Within DFT (PBEsol), GaTi4Si in I422, tetragonal is found to have a lowest zone-center optical phonon frequency (negative if imaginary) of 106.7 1/cm.